DFT results

[HSE06] rock-salt tin(II) telluride in Fm3̄m, (110) surface plane, d_slab = 9.1 Å: calculated lowest direct bandgap = 0.991 eV [lab value: bulk SnTe (NaCl type, Fm-3m): band gap 0.18 eV (at L)]
[HSE06@PBE] trigonal AlAsGa₂P₂ in P3m1, (112̄0) surface plane, d_slab = 5.9 Å: calculated lowest direct bandgap = 1.277 eV
[PBE+rVV10L] rhombohedral Pb₄Se₃SnTe₂ in R3m, (112̄0) surface plane, d_slab = 8.9 Å: calculated lowest direct bandgap = 0.990 eV
[HSEsol] diamond-cubic germanium, (111) surface plane, H-terminated 16.6 Å slab: calculated lowest direct bandgap = 0.778 eV